compound  space group  system  method  remark  result
Na2PdF5 (sodium palladium fluoride)  C2/m, No. 12  -  r2SCAN shifted to the HSE06 gap  -  V-number 3.6
HgGa2Te2S2  C2, No. 5  -  r2SCAN+rVV10  -  zz component of the Hg electric-field-gradient tensor in its principal axis system -15.8 ×10²¹ V/m²; electric field gradient asymmetry η at the mercury nucleus 0.09; modulus of the mercury nuclear quadrupole coupling e²Qq/h 148 MHz; highest zero-field quadrupole resonance frequency of the Hg nuclei 74.2 MHz
kieserite-type ZnSeO4·H2O  -  temperature: 300 K  r2SCAN  -  90% quantile of the κL-weighted phonon frequency distribution for a 100 nm grain size 171 cm⁻¹
Zn5SeS4  P3m1, No. 156  electron carriers  HSE06 + spin-orbit coupling  -  thermopower S with 1e+18 carriers/cm³ at 900 K -422 μV K⁻¹; thermopower S with 1e+19 carriers/cm³ at 900 K -231 μV K⁻¹; thermopower S with 1e+20 carriers/cm³ at 900 K -87 μV K⁻¹
La8RuIr2Pd  P2/m  -  r2SCAN  -  zz component of the Ir electric-field-gradient tensor in its principal axis system -15.0 ×10²¹ V/m²; electric field gradient asymmetry η at the iridium nucleus 0.95
Ba4OCl6  P63mc, No. 186  electron carriers  HSE06 + spin-orbit coupling  -  thermopower S with 1e+20 carriers/cm³ at 300 K -70 μV K⁻¹
zinc-blende InP  -  In-site K  HSE06  -  charge-state transition level (−/2−) referenced to the VBM 0.92 eV; charge-state transition level (−/2−) under the CBM 0.49 eV
K3As  P63/mmc  -  r2SCAN + spin-orbit coupling  The undoped crystal's own electrons and holes change the coefficient by 10 μV/K or more up to 10¹⁹ per cm³ at 600 K and up to 10²⁰ at 900 K, and the second set's often at heavier doping and lower temperature too. Those values, of which some even have their sign reversed, hang on the gap, and on giving electrons and holes the same relaxation time. r2SCAN usually makes a gap too narrow. HSE06 gives these bands a gap of 0.71 eV; The holes are so heavy that they may hop rather than move in bands, which the calculation assumes  S (undoped, τ ∝ 1/DOS, 300 K) -768 μV K⁻¹
Mg2ZnTeO6  R3, No. 146  -  r2SCAN  -  m* (hole polaron) 11 m0
A15 Nb3Au(110) grown on cubic Pd16S7(110)  -  -  r2SCAN+rVV10  the work of separation and contact potential missed their lab checks  work function difference (Nb3Au minus Pd16S7) -0.88 eV
intermetallic Mg5Rh2Au  Pbam, No. 55  197Au nuclear gamma resonance (NGR) spectrum  r2SCAN  -  electric quadrupole splitting at the gold nucleus 0.96 mm/s; zz component of the Au electric-field-gradient tensor in its principal axis system 8.44 ×10²¹ V/m²; electric field gradient asymmetry η at the gold nucleus 0.65
Rb2LiNpS4 (rubidium lithium neptunium sulfide)  P2/m, No. 10  -  r2SCAN+rVV10 shifted to the HSE06 gap  -  direct absorption coefficient at 589 nm 18 per μm
Cr(110) coating on Ta2C(0001)  -  -  r2SCAN+rVV10  -  wetting angle 54 °
K2CaMnCl6 (potassium calcium manganese chloride)  R-3, No. 148  -  r2SCAN + spin-orbit coupling  -  Mn orbital moment for magnetization along the c axis 0.004 μ_B; orbital moment per Mn atom (M ∥ a) 0.004 μ_B
Sr3Sc2O6  I4/mmm  Mg on Sc's site, in the growth that favours it most  r2SCAN with HSE06 band edges  -  formation energy at the VBM for charge state 0 1.09 eV
AuAlS2 (gold aluminum sulfide)  Cc, No. 9  -  r2SCAN  -  zz component of the Au electric-field-gradient tensor in its principal axis system -45.7 ×10²¹ V/m²; electric field gradient asymmetry η at the gold nucleus 0.37; modulus of the gold nuclear quadrupole coupling e²Qq/h 605 MHz; highest zero-field quadrupole resonance frequency of the Au nuclei 309 MHz
LiB6C  Amm2, No. 38  -  HSE06 + spin-orbit coupling  -  intrinsic charge-carrier density (ni, 900 K) 6.3e+13 cm^-3
Fe3InSnS2 (iron indium tin sulfide)  R-3m, No. 166  -  r2SCAN + spin-orbit coupling  -  Fe orbital moment for magnetization along the c axis 0.071 μ_B; Sn orbital moment for magnetization along the c axis 0.002 μ_B; S orbital moment for magnetization along the c axis -0.001 μ_B; orbital moment per In atom (M ∥ a) -0.007 μ_B
intermetallic V3WFe2  Cmmm, No. 65  -  r2SCAN + spin-orbit coupling  -  orbital magnetic moment of tungsten with spins along the b axis -0.013 μ_B; orbital moment per W atom (M ∥ a) -0.014 μ_B
I4mm Pb2ZrTiO6(110) [perovskite (100)] on P-4m2 AlInAs2(001) [zincblende (100)]  -  -  r2SCAN+rVV10  -  work of interfacial separation 1.68 J/m2; shortest nearest-neighbor distance across the interface 1.82 angstrom; interface dipole potential step ΔV -1.66 eV
BaGaTeO6  P-31c  -  HSE06  -  calculated bandgap energy 0.44 eV
intermetallic Ni3Cu2  R-3m, No. 166  -  r2SCAN + spin-orbit coupling  -  magnetocrystalline anisotropy energy per unit volume -0.68 MJ/m³; MAE -0.077 meV per magnetic atom
intermetallic Ba5In2Bi  I4/mcm, No. 140  -  r2SCAN  -  zz component of the In electric-field-gradient tensor in its principal axis system 5.98 ×10²¹ V/m²; electric field gradient asymmetry η at the indium nucleus 0.23; modulus of the indium nuclear quadrupole coupling e²Qq/h 112 MHz; highest zero-field quadrupole resonance frequency of the In nuclei 18.5 MHz; zz component of the Bi electric-field-gradient tensor in its principal axis system 7.54 ×10²¹ V/m²; electric field gradient asymmetry η at the bismuth nucleus 0.00
intermetallic ScRuIrGa  Pmmm, No. 47  193Ir nuclear gamma resonance (NGR) spectrum  r2SCAN  -  electric quadrupole splitting at the iridium nucleus 2.75 mm/s; zz component of the Ir electric-field-gradient tensor in its principal axis system 15.4 ×10²¹ V/m²; electric field gradient asymmetry η at the iridium nucleus 1
RbBiMnCl6  P-31c  -  r2SCAN + spin-orbit coupling  -  Mn orbital moment for magnetization along the c axis 0.005 μ_B; Mn orbital moment for magnetization along [1 −1 0] 0.006 μ_B
Ag3AuIn3O8  P-1  197Au Mössbauer spectrum  r2SCAN  -  electric quadrupole splitting at the gold nucleus 0.67 mm/s; zz component of the Au electric-field-gradient tensor in its principal axis system 5.99 ×10²¹ V/m²; electric field gradient asymmetry η at the gold nucleus 0.58
NaAuBr4 (sodium gold bromide)  P21/c, No. 14  197Au nuclear gamma resonance (NGR) spectrum  r2SCAN+rVV10  -  electric quadrupole splitting at the gold nucleus -0.09 mm/s; zz component of the Au electric-field-gradient tensor in its principal axis system -0.75 ×10²¹ V/m²; electric field gradient asymmetry η at the gold nucleus 0.85
intermetallic Sc3AgAu2  P4/mmm, No. 123  197Au nuclear gamma resonance (NGR) spectrum  r2SCAN  -  electric quadrupole splitting at the gold nucleus -0.32 mm/s; zz component of the Au electric-field-gradient tensor in its principal axis system -3.03 ×10²¹ V/m²; electric field gradient asymmetry η at the gold nucleus 0.00
intermetallic RuAl2  Fddd, No. 70  Al-site C  HSE06  further charges may be stable  charge-state transition level (−/2−) referenced to the VBM 0.29 eV; charge-state transition level (−/2−) under the CBM 0.30 eV
Imma BaAg2(011) on I-42d SiO2(100)  -  -  r2SCAN+rVV10  -  interface dipole potential step ΔV -1.75 eV
AgFeP2O7  P21/c, No. 14  -  r2SCAN + spin-orbit coupling  -  MAE 0.043 meV per magnetic atom
intermetallic HfZrFe  C2/m, No. 12  -  r2SCAN + spin-orbit coupling  -  orbital moment per Hf atom for M ∥ [−0.43 0 1] -0.018 μ_B; orbital moment per Zr atom for M ∥ [−0.43 0 1] -0.009 μ_B; orbital moment per Fe atom for M ∥ [−0.43 0 1] 0.044 μ_B; orbital magnetic moment of hafnium with spins along the b axis -0.009 μ_B; orbital magnetic moment of zirconium with spins along the b axis -0.010 μ_B